Computed values

| Formula | Space group | Theory | Result |
|---|---|---|---|
| K3NdDy2O6 | C2/m | r2SCAN | hole effective mass at 2° from the a axis 2.0 m_0; hole effective mass along the b axis 2.1 m_0; valence-band hole effective mass at an angle of 2° to the reciprocal axis c* 8.0 m_0 |
| Hf2Zr3 | C2/c | r2SCAN | volume-normalized absorption cross section of a small nanosphere in water (400–700 nm) 11 μm²/μm³; volume-normalized absorption cross section of a small nanosphere in water (700–1350 nm) 3.9 μm²/μm³ |